Simulation summary

Crystal & Symmetry & System & Theory & Remark & γ$_{surf}$ [J m⁻²] \\
\hline
In2PAs & R3m & (11-20) surface, 8.6 Å film & DFT-PBE & - & 0.49 \\
TiTaRu$_{2}$ & P4/mmm, tetragonal & (110) surface, 4.3 Å thick & r2SCAN+rVV10 & doubtful: it includes the strain energy of another functional's geometry & 2.63 \\
Zr$_{2}$N & P4$_{2}$/mnm, tetragonal & (100) surface, 10.7 Å thick & DFT-PBEsol & - & 2.61 \\
NiAs-type MnSb & P63/mmc & (10-10) surface, 14.2 Å film & DFT-PBEsol & doubtful: it includes the strain energy of another functional's geometry & 1.05 \\